Computed values

formula, space group, functional, result
FeBeSi, Fdd2, r2SCAN, bulk modulus 218 GPa
MnAs2, Pnnm, r2SCAN, shear modulus 48 GPa; Young's modulus 118 GPa